First-principles data

Task: estimate the DFT-r2SCAN result for lanthanum copper aluminum sulfide (La2CuAlS5) (Cmc2_1, #36).
Answer: K/G 1.93, longitudinal speed of sound 5.16 km/s, transverse acoustic velocity 2.86 km/s, average sound velocity 3.18 km/s, θ_D 342 K and minimum lattice thermal conductivity 0.79 W m⁻¹ K⁻¹

Task: estimate the r²SCAN+rVV10 result for thallium lead telluride (Tl4PbTe3) (I4/mcm, #140).
Answer: K/G 1.85, longitudinal speed of sound 2.51 km/s, transverse acoustic velocity 1.41 km/s, average sound velocity 1.57 km/s, θ_D 146 K and minimum lattice thermal conductivity 0.29 W m⁻¹ K⁻¹
In the lab, it shows a Debye temperature of 120 K (polycrystal, hot-pressed).

Q: What does DFT-r2SCAN give for La2Pd4AgGa3 intermetallic (P-4m2, #115) (remark: metallic, and in good metals electrons carry most of the heat)?
A: The K/G is 8.83, the longitudinal speed of sound is 3.59 km/s, the transverse acoustic velocity is 1.13 km/s, the average sound velocity is 1.28 km/s, the θ_D is 141 K and the minimum lattice thermal conductivity is 0.44 W m⁻¹ K⁻¹.

Q: What does DFT-r2SCAN give for Ba3Sb2O8 (R-3m, #166)?
A: The K/G is 2.46, the longitudinal speed of sound is 4.45 km/s, the transverse acoustic velocity is 2.28 km/s, the average sound velocity is 2.56 km/s, the θ_D is 293 K and the minimum lattice thermal conductivity is 0.74 W m⁻¹ K⁻¹.